- MnP-type NiSi [Pnma, #62], (001)-oriented surface, 11.3 Å thick film: PBE surface energy 1.9 J/m2
- FePd [P63/mmc, #194], (10-10)-oriented surface, 6.9 Å thick film: MEAM (force field) surface energy 1.8 J/m2
- AsF5 [I4/m]: PBE+D3 calculated band gap 3.9 eV
- Ni2B [I4/mcm, #140], (101)-oriented surface, 4.9 Å thick film: PBE work function 5.0 eV